Simulation summary

Within dielectric-dependent PBE0, a-Al0.6Ca0.4O0.79N0.34/silicon (remark: a learned potential made the glass; this method failed its lab check) is found to have a calculated insulator gap of 4.454 eV.
amorphous Al2Si2O7 on Si was studied in dielectric-dependent PBE0 (remark: a learned potential made the glass; this method failed its lab check), where its calculated insulator gap equals 8.555 eV.